Simulation summary

compound & case & theory & remark & result \\
\hline
gas-phase dissociative ionization e⁻ + GaMe2(OH2) → GaMe2 + H2O⁺ + 2 e⁻ & - & r2SCAN-D4//ωB97X-D3(BJ) & not checked against measurements & thermochemical threshold energy at 0 K 12.69 eV \\
wurtzite Al0.67Sc0.33N with Lu on 4.17% of the cation sites & stress-free, one quasi-random Al30Sc16Lu2N48 cell & DFT (LDA) & not checked against measurements & lattice constant a 3.277 Å; lattice constant c 4.906 Å \\
one Ga atom on suspended single-layer 1H-MoS₂ with a pair of neighbouring V_S in the upper face & adsorbed from above & r2SCAN+rVV10 & this method missed its lab check & height above the sheet's mid-plane 2.65 Å \\
scission of SiF₂* into SiF* and F* on the (100) face of the δ phase of Ni₂Si terminated by Ni (axes b < a < c) & - & harmonic transition-state theory on r2SCAN+rVV10//rev-vdW-DF2 & the same calculation in rev-vdW-DF2 missed its lab check on barriers & log10 of the forward rate constant in s⁻¹ (200 °C) 2.4; log10 of the forward rate constant in s⁻¹ (300 °C) 4.2; log10 of the forward rate constant in s⁻¹ (400 °C) 5.4; log10 of the backward rate constant in s⁻¹ (300 °C, per site at unit coverages) 10.3; log10 of the reaction probability per collision from the gas (300 °C) 0.0 \\